(110) AlCoIrV surface [F-43m], 8.3-Å-thick slab by PBEsol -> mean distance to the nearest neighbour 2.444 Å, distance between the film's outermost nuclei 6.568 Å, shortest distance between two atoms 2.318 Å
Ga2Co3Ge [Cmmm], neutral germanium vacancy (VGe), 24 atoms per supercell, pure elements as reference by r2SCAN (remark: doubtful: the cell isn't fully relaxed) -> formation energy 1.34 eV